Computed values

Compound	Space group	System	Functional	Remark	Result	measured
Co6CrGe6	P6/mmm	-	DFT-PBE	-	highest spin magnetic moment among all atomic sites 3.260 μ_B	-
GeBi3SbS7	P3m1, no. 156	-	rVV10	-	directional harmonic mean hole mass ⟨1/m_h*⟩⁻¹ 0.389 m_e	-
KLaTi2O6	P4/mmm	-1% biaxial strain in the (001) plane	PET-OMAD-S (machine-learned potential)	-	average volume per atom 11.7 Å3/atom	-
Sn2Si6C7Ge	P3m1, no. 156	-	r²SCAN+rVV10	-	DOS within ~0.4 eV of E_F 0.097 states/eV per atom	-
TiNbO4	Pca21, no. 29	(100)-plane biaxial strain: -2.4%	DFT-PBE	-	highest spin magnetic moment among all atomic sites 0.386 μ_B; total energy per atom referenced to zero strain 9.789 meV per atom; average in-plane normal stress (+ tensile, − compressive) -5.378 GPa	-
InSb3Te6	-	2D slab	DFT-PBEsol	doubtful: it includes the strain energy of another functional's geometry	formation energy per atom -0.10 eV atom⁻¹	-
hafnium oxide	P42/mnm, no. 136	fixed RuO2 cell	DFT-HSE06	-	calculated bandgap energy 6.28 eV	unstrained HfO2 (monoclinic, P21/c): band gap 5.7 eV
Zr2Ti3N5	R-3m, no. 166	uniaxial strain ∥ [1-100]: -2%	DFT-PBE	-	a-axis length 3.070 angstrom; c-axis length 38.23 angstrom; D_calc 6.251 g cm⁻³; mean nearest-neighbor separation 2.155 angstrom; distance from zirconium to the closest atom in its first coordination shell 2.249 angstrom; distance from zirconium to the furthest atom in its first coordination sphere 2.264 angstrom	-